Calculated properties

According to PBEsol, a (0001)-cut slab of nickel (Ni) (about 12 Å thick, with Cu for the outermost Ni) has an average nearest-neighbour interatomic distance of 2.444 Å, a thickness d from the bottommost to the topmost atom of 10.12 Å and a distance from a substituted site to the nearest host atom in the film of 2.490 Å.
According to PBE, a (1 1 0)-oriented surface of Ge1 Si1 W1 (space group I4mm) (11.6 Å film) has an average nearest-neighbour interatomic distance of 2.568 Å, a separation of the film's two opposite outermost atomic planes of 9.707 Å and a minimum atomic pair distance r_min of 2.498 Å.
At the PBE level, the (11-20) surface of Au3AgIn (space group P3m1) (6.9 Å film) shows an average nearest-neighbour interatomic distance of 2.780 Å, a separation of the film's two opposite outermost atomic planes of 5.025 Å and a minimum atomic pair distance r_min of 2.742 Å.
At the r²SCAN+D3(BJ) level, a two-dimensional crystal of Mo1 S1 Te1 (space group R3m) (2 layers) shows an average nearest-neighbour interatomic distance of 2.519 Å, a thickness d from the bottommost to the topmost atom of 9.929 Å and an average interlayer spacing of 6.578 Å.
According to PBE, the (11-20) surface of EuGe2-type CaSi2 (space group P-3m1) (5.8 Å film) has an average nearest-neighbour interatomic distance of 2.667 Å, a separation of the film's two opposite outermost atomic planes of 4.289 Å and a minimum atomic pair distance r_min of 2.356 Å.
At the PBEsol level, the (311) surface of fluorite-type CoSi2 (space group Fm-3m) (6.4 Å film) shows an average nearest-neighbour interatomic distance of 2.278 Å, a separation of the film's two opposite outermost atomic planes of 5.230 Å and a minimum atomic pair distance r_min of 2.229 Å.
At the PBEsol level, a (1 0 0)-oriented surface of Cu1 Mg1 P1 (space group Pnma) (12.9 Å film) shows an average nearest-neighbour interatomic distance of 2.418 Å, a separation of the film's two opposite outermost atomic planes of 12.04 Å and a minimum atomic pair distance r_min of 2.279 Å.
At the PBE level, a (1 0 0)-oriented surface of Au1 Ga1 (space group Pnma) (12.4 Å film) shows an average nearest-neighbour interatomic distance of 2.649 Å, a separation of the film's two opposite outermost atomic planes of 11.43 Å and a minimum atomic pair distance r_min of 2.630 Å.
According to PBEsol, a (1 1 1)-oriented surface of L12 Fe3Pt (space group Pm-3m) (8.5 Å film) has an average nearest-neighbour interatomic distance of 2.582 Å, a separation of the film's two opposite outermost atomic planes of 6.383 Å and a minimum atomic pair distance r_min of 2.558 Å.
According to PBEsol, the (001) surface of ZrOS (space group P213) (8.5 Å film) has an average nearest-neighbour interatomic distance of 2.156 Å, a separation of the film's two opposite outermost atomic planes of 6.975 Å and a minimum atomic pair distance r_min of 1.900 Å.
At the r²SCAN+D3(BJ) level, a sheet of W2MoS6 (space group Cm) (1 layer) shows an average nearest-neighbour interatomic distance of 2.403 Å, a thickness d from the bottommost to the topmost atom of 3.120 Å, a cell length a of 3.172 Å and a b lattice parameter of 16.49 Å.
At the PBEsol level, the (111) surface of Co (space group Fm-3m) (18.0 Å film) shows an average nearest-neighbour interatomic distance of 2.433 Å, a separation of the film's two opposite outermost atomic planes of 15.99 Å and a minimum atomic pair distance r_min of 2.411 Å.
At the r²SCAN+rVV10 level, a two-dimensional crystal of Mo1 Se1 Te1 (space group Cm) (1 layer) shows an average nearest-neighbour interatomic distance of 2.601 Å, a thickness d from the bottommost to the topmost atom of 3.460 Å and a cell length a of 3.424 Å.
At the PBE level, the (010) surface of CdMg3O4 (space group Cm) (8.4 Å film) shows an average nearest-neighbour interatomic distance of 1.976 Å, a separation of the film's two opposite outermost atomic planes of 7.101 Å and a minimum atomic pair distance r_min of 1.903 Å.
At the PBEsol level, a (10-10)-oriented surface of C2 In1 V1 (space group P63mc) (11.8 Å film) shows an average nearest-neighbour interatomic distance of 1.945 Å, a separation of the film's two opposite outermost atomic planes of 10.41 Å and a minimum atomic pair distance r_min of 1.808 Å.
According to PBE, a (1 0 0)-oriented surface of titanium orthosilicate (TiSiO4) (space group Cmmm) (12.6 Å film) has an average nearest-neighbour interatomic distance of 1.786 Å, a separation of the film's two opposite outermost atomic planes of 12.18 Å and a minimum atomic pair distance r_min of 1.682 Å.